| formula | symmetry | method | calculated band gap [eV] |
|---|---|---|---|
| Pb4VO5(BO3) | P21/c | DFT (r2SCAN) | 3.18 |
| CrRh4 | I4/mmm | DFT (r2SCAN) | 0.00 |
| Na<sub>2</sub>IrAgH<sub>6</sub> | P-3m1, #164 | hybrid DFT (HSE06) | 3.28 |
| Li<sub>3</sub>AgS<sub>2</sub> | Ibam, #72 | DFT (r2SCAN) | 2.67 |
| rhombohedral tricalcium silicate | - | hybrid DFT (HSE06) | 4.88 |
| FeSb<sub>3</sub>(PO<sub>4</sub>)<sub>4</sub> | Pm, #6 | hybrid DFT (HSE06) | 1.90 |
| AuRhSe4 | C2/m | hybrid DFT (HSE06) | 0.00 |
| Tl<sub>2</sub>AgCuCl<sub>6</sub> | I4/mmm, #139 | hybrid DFT (HSE06) | 0.00 |
| Y<sub>3</sub>AlO<sub>6</sub> | Cmc2<sub>1</sub>, #36 | hybrid DFT (HSE06) | 6.07 |
| Mg<sub>4</sub>VO<sub>5</sub> | I4/m, #87 | GW (G₀W₀@r²SCAN) | 3.58 |
| C<sub>20</sub>H<sub>22</sub>MnN<sub>12</sub>O<sub>4</sub> | P-1, #2 | r²SCAN+rVV10 | 2.01 |
| Sr<sub>4</sub>RhTi<sub>3</sub>O<sub>12</sub> | C2/m, #12 | DFT (r2SCAN) | 0.00 |
| K<sub>2</sub>CoCl<sub>4</sub> (potassium tetrachlorocobaltate(II)) | P2<sub>1</sub>/m, #11 | hybrid DFT (HSE06) | 4.71 |
| Br6 Cs2 Na1 Pu1 | Fm-3m, No. 225 | hybrid DFT (HSE06) | 3.54 |
| Fe<sub>2</sub>NiPt | I-4m2, #119 | DFT (r2SCAN) | 0.00 |
| NaReH<sub>2</sub>Cl<sub>8</sub> | P-1, #2 | hybrid DFT (HSE06) | 0.92 |
| GdHO (gadolinium oxyhydride) | F-43m, #216 | hybrid DFT (HSE06) | 4.69 |
| Ca<sub>3</sub>GaP<sub>3</sub> | Cmce, #64 | DFT (r2SCAN) | 0.94 |
| CoCr(BO3)2 | R-3 | hybrid DFT (HSE06) | 3.55 |
| La<sub>4</sub>RhIr<sub>2</sub> | C2/m, #12 | DFT (r2SCAN) | 0.00 |
| Ti<sub>3</sub>Nb<sub>2</sub>Ga | P-3m1, #164 | DFT (r2SCAN) | 0.00 |
| NiPd<sub>3</sub>Ga | C2/m, #12 | DFT (r2SCAN) | 0.00 |
| Ba<sub>2</sub>PdZn<sub>4</sub>Si<sub>3</sub> | P-4m2, #115 | hybrid DFT (HSE06) | 0.00 |
| Ra<sub>3</sub>NpO<sub>6</sub> | C2/m, #12 | hybrid DFT (HSE06) | 4.00 |
| Na<sub>5</sub>Fe<sub>2</sub>(CO<sub>3</sub>)<sub>2</sub>(PO<sub>4</sub>)<sub>2</sub> | Pm, #6 | hybrid DFT (HSE06) | 1.21 |
| RbNaSiF<sub>6</sub> | P312, #149 | DFT (r2SCAN) | 7.69 |
| CoPd5Se12 | C2/m | r²SCAN+rVV10 | 0.00 |
| Mn<sub>3</sub>Am<sub>2</sub>Sb<sub>4</sub>S<sub>12</sub> | C2/m, #12 | hybrid DFT (HSE06) | 0.50 |
| Ni<sub>2</sub>ZrTe<sub>3</sub> | P2<sub>1</sub>/m, #11 | hybrid DFT (HSE06) | 0.00 |
| RbHfH2Cl8 | P-1 | hybrid DFT (HSE06) | 1.85 |
| Pt2Ga5 | C2/c | DFT (r2SCAN) | 0.00 |
| FrAsP<sub>2</sub>O<sub>8</sub> | P-3, #147 | hybrid DFT (HSE06) | 5.43 |